DFT results

Compound & Space group & Method & Result \\
\hline
VP2 (20-1) surface & C2/m, #12 & RPBE & E_ads(H) from RPBE -0.38 eV \\
FeSi-type ZrSb (100) surface & - & RPBE & E_ads(H) from RPBE -0.37 eV \\
Rh2NdP2 (100) surface & P4/nmm, #129 & RPBE & E_ads(H) from RPBE -0.40 eV; adsorption energy of CH3 calculated with the RPBE functional 0.64 eV; RPBE-calculated ΔE_ads(H) − ΔE_ads(CH3) -1.05 eV \\
Sn3RhNd (100) surface & I4mm, #107 & RPBE & E_ads(H) from RPBE -0.19 eV; adsorption energy of CH3 calculated with the RPBE functional 1.11 eV; RPBE-calculated ΔE_ads(H) − ΔE_ads(CH3) -1.30 eV \\